With r2SCAN+rVV10, we obtain for orthorhombic Rb2CuVS4 [Fddd, no. 70] a field gradient Vzz (Rb) of -0.91 ×10²¹ V/m², a field gradient's asymmetry (Rb) of 0.92, a quadrupole coupling size (Rb) of 2.94 MHz, a highest NQR line (Rb) of 1.67 MHz, a field gradient Vzz (Cu) of -1.56 ×10²¹ V/m² and a field gradient's asymmetry (Cu) of 0.45.